First-principles data

Formula & Space group & Case & Method & Remark & Result & experiment \\
\hline
Pt8Ge3Si5 & Cm, #8 & neutral germanium on the platinum site (site 5 of 6), 32-atom cell & SCAN & - & electronic DOS in a window of about ±0.4 eV centered on the Fermi energy 0.274 states/eV per atom & - \\
In2Ga3AlN6 & P3m1, #156 & nitrogen-site oxygen (site 6 of 6), 1 in 24 & r2SCAN & doubtful & ΔE_sub -1.42 eV & - \\
CuMnO2 & C2/m, #12 & manganese-site cadmium, 1 in 9 & HSE06 & not the ground state & total spin moment per cell 31 μB; largest on-site spin moment 3.387 μB & - \\
Sn2GeSi(001) surface & C2/m, #12 & 7.5 Å film, hydrogen-capped & PBE & - & ionization potential 4.86 eV & - \\
HfZrO4(010) surface & P2_1/m, #11 & 3.6 Å film & PBEsol & - & surface formation energy 0.99 J/m² & - \\
InGaAs2 & P3m1, #156 & arsenic-site germanium (next to 1 Ga and 3 In), 1 in 18 & PBEsol & - & ΔE_sub 1.11 eV & - \\
TaNb4N5 & P-6m2, #187 & neutral nitrogen vacancy (site 2 of 3), 40-atom cell & PBEsol & - & electronic DOS in a window of about ±0.4 eV centered on the Fermi energy 0.244 states/eV per atom & - \\
YCoO3 & R-3c & (11-20) surface, 10.7 Å film & PBEsol & - & surface formation energy 1.33 J/m² & - \\
Ga7P4Sb3 & R3 & - & PBEsol & - & mh* (harmonic average over directions) 0.096 mₑ & - \\
InBiGaAlSb4 & I-4, #82 & - & r2SCAN & - & atomic volume 34.2 A^3/atom & - \\
Ga4PbSi & R3m & - & PBEsol & - & electronic DOS in a window of about ±0.4 eV centered on the Fermi energy 0.421 states/eV per atom & - \\
Pb3S2Se & P-3m1, #164 & neutral oxygen at an interstitial site, 36-atom cell & HSE06 & - & calculated maximum gap around the Fermi energy 0.676 eV; calculated highest occupied to lowest unoccupied eigenvalue gap 0.676 eV & - \\
GaAlAs2(010) surface & Cm, #8 & 6.0 Å film & HSE06@PBE & - & electron affinity χ 4.73 eV & - \\
In2Sc3N5 & C2/m & - & r2SCAN & - & me* 0.53 mₑ & - \\
corundum (Al2O3) & - & - & PBE+rVV10L & - & calculated E_gap 5.86 eV & band gap = 8.8 eV (α (sapphire)) \\
InAuNiSn(11-20) surface & P3m1, #156 & 4.1 Å film & r2SCAN & doubtful: it includes the strain energy of another functional's geometry & surface formation energy 0.96 J/m² & - \\
CoAgIr(100) surface & Imm2, #44 & 4.0 Å film & PBE & - & WF 3.84 eV & - \\
Si3Ge2Sn(11-20) surface & P3m1, #156 & 6.0 Å film, hydrogen-capped & r2SCAN & - & z_max − z_min of the non-H nuclei in the slab 4.258 angstrom; shortest distance between non-H atoms 2.339 angstrom & - \\
CdSnSbBi & R3m & (11-20) surface, 7.0 Å film & PBE+D3(BJ) & - & electronic DOS in a window of about ±0.2 eV centered on the Fermi energy 0.525 states/eV per atom & - \\
Cd2Zn3S4Te & R3m, #160 & - & PBE & - & formation energy per atom -0.60 eV/atom & - \\
SnSi11 & Cm, #8 & neutral silicon vacancy (site 9 of 11), 36-atom cell & r2SCAN & - & mean outward NN displacement Δr around the defect -0.041 angstrom; largest displacement of a host atom 0.499 angstrom & - \\
MnAu4(110) surface & I4/m, #87 & 13.7 Å film & r2SCAN & - & net magnetization 0.88 μ_B/atom & - \\
Sn3Si15Ge16Sb2 & R3m, #160 & far pair & PBE & - & calculated highest occupied to lowest unoccupied eigenvalue gap 0.000 eV & - \\
CuIn5O8 & F-43m, #216 & neutral indium vacancy (6-fold site), 28-atom cell & r2SCAN+rVV10 & doubtful & electronic DOS in a window of about ±0.4 eV centered on the Fermi energy 0.363 states/eV per atom & - \\